First-principles data

| Crystal | Symmetry | Theory | Result |
|---|---|---|---|
| CsAgHgS2 | Cmme | r²SCAN + SOC | valence spin splitting 0.00 meV; valence spin splitting coefficient α 0.00 eV Å; conduction spin splitting 0.00 meV; conduction spin splitting coefficient α 0.00 eV Å |
| CeKO<sub>2</sub> | R-3m, no. 166 | r²SCAN+U | bulk modulus 73 GPa |
| SrPt2Al2 | P4/nmm | r2SCAN | permittivity at 633 nm (ε1) -12; permittivity at 633 nm (ε2) 15 |
| CuInTiZn | Pmmm, no. 47 | r2SCAN | width of hyperbolic range 0.00 eV; mean interband ε2 from 800 to 2500 nm 43 |